Q: What does DD-r2SCANH with spin-orbit coupling give for Hf(HPO3)2 (space group P21/c)?
A: The computed band gap is 9.33 eV.